r2SCAN meta-GGA run on Fe13Tc3 (011) (space group No. 38) finished: surface energy per unit area = 2.68 J m⁻²
HSE06+D3 run on InHgCuTe3 (space group No. 8) finished: enthalpy of formation = -0.28 eV/atom
r2SCAN+DMFT at 600 K with a fixed double counting, paramagnetic, with an assumed rate for phonons run on Co2GdB2 (space group No. 139) (remark: with mostly assumed scattering) finished: dc resistivity ρ at T = 600 K (DMFT) = 40 μΩ·cm, thermopower at 600 K from DMFT = -10 uV/K
r2SCAN meta-GGA run on Ag8GeS6 (space group Pna21) finished: enthalpy of formation = -0.23 eV/atom [measured: formation enthalpy -310 kJ/mol (298 K, EMF)]